First-principles data

| compound | space group | case | theory | result | measured |
|---|---|---|---|---|---|
| Rh2PtGe3 (rhodium platinum germanide) | Pnma, orthorhombic | - | r²SCAN | magnetic moment 0.0 μB/atom | - |
| Nb2Mo3O14 (niobium molybdenum oxide) | Cm, monoclinic | - | r2SCAN+rVV10 | density 4.61 g/cm³; energy above competing phases 29 meV/atom; cohesive energy 6.13 eV/atom | - |
| MgSe | P63/mmc | - | r2SCAN+rVV10 | formation energy -1.4 eV/atom | MgSe (phase not stated): formation enthalpy = -1.414 eV/atom |
| HfP2O7 | P2_1/c, monoclinic | - | r2SCAN+rVV10 | formation energy -2.9 eV/atom | - |
| Fe3Ga2 intermetallic | C2/m, monoclinic | (20-1)-oriented surface | r²SCAN | work function 4.3 eV | - |
| MnRhBi3 | Cmmm | - | r2SCAN+rVV10 | density 10.41 g/cm³; energy above competing phases 22 meV/atom; cohesive energy 3.55 eV/atom; states at Fermi level 0.38 per eV per atom | - |
| Cu3Au-type TiPt3(111) surface | - | sites: 2 | the study of adsorption in the RPA (on RPBE's orbitals and structures) | energy of CO on one atom less that at its best other site, in the RPA -0.03 eV | - |
| AgAu2Sc3O6 | C2/m | (100) surface | r²SCAN | surface energy 0.8 J/m2 | - |